First-principles data

Zr2Ni2Pd in P4/mbm, no. 127 / r2SCAN / shear modulus: 59 GPa / Young's modulus (Y): 157 GPa